With optPBE-vdW, we obtain for the (110) surface of Ta8Ni (I4/mmm) (6.7 Å film) (remark: doubtful: it includes the strain energy of another functional's geometry) a surface energy σ of 2.65 J m⁻².
With PET-MAD-S 1.6+D3(BJ) (machine-learned potential), we obtain for In replacing Ga in ZnGaAsS (R3m) (1 in 13) a substitutional energy of 0.45 eV.
Calculations on BaSr3Rh2H10 (Pmm2) with RPA@r2SCAN yield a formation energy of -0.57 eV atom⁻¹.
Calculations on Cs2SeO3 (P-3m1) with r2SCAN+D3(BJ) (remark: doubtful: it includes the strain energy of another functional's geometry) yield a formation energy of -1.65 eV atom⁻¹.